Formula, Case, Theory, Remark, Ionisation potential from the bulk valence band maximum at the higher-vacuum-level face [eV], Ionisation energy from the bulk band edge (face with the lower vacuum level) [eV]
"substrate-free Hf0.5Zr0.5O2 film 2 cation layers thick, cut parallel to the (111) plane of the non-polar Pbcn crystal", "indices defined for lattice constants 4.9, 5.7, 5.2 Å, hafnium and zirconium occupying alternate planes, nothing adsorbed", r2SCAN+rVV10, the same calculation in HSE06 missed its lab check; it may have no barrier to the lower form; only metastable; the k-mesh can miss a band edge, 7.57, 7.35